DFT results

monoclinic Ca2CuN2 in C2/m, no. 12 | r2SCAN | calculated density: 3.652 g/cc | mean nearest-neighbour distance: 2.053 Å | lattice parameter along the a axis: 10.82 Å | b-axis lattice constant: 4.923 Å | c-axis lattice parameter: 6.887 Å | β angle of the conventional unit cell: 121.6 degrees
tetragonal Ti2AlCu in P4/mmm, no. 123 | N12 | atomic volume: 14.8 Å^3/atom
trigonal TlCdRhBr6 in P312, no. 149 | HSE06 | atomic volume: 33.5 Å^3/atom
cubic CrAu3 in Pm-3m, no. 221 | PBEsol (remark: not the ground state) | magnetic moment: 0.00 μ_B/atom
orthorhombic HfNi5 in Cmmm, no. 65 | HSE06 | E_form: -0.19 eV/atom
tetragonal BaScAl in I4/mmm, no. 139 | PET-OMAD-S (machine-learned potential) | atomic volume: 31.2 Å^3/atom
tetragonal Rh10NiPt in I4/mmm, no. 139 | PBEsol | E_form: 0.00 eV/atom
BaCaPBr in R3m, on the lattice of BaCaPCl | GLLB-SC | calculated band gap E_g: 2.98 eV